compound  space group  functional  mean density of states in a window of roughly ±0.2 eV centred on EF [states/eV per atom]
NbTaV2C4  C2/m  SCAN  0.414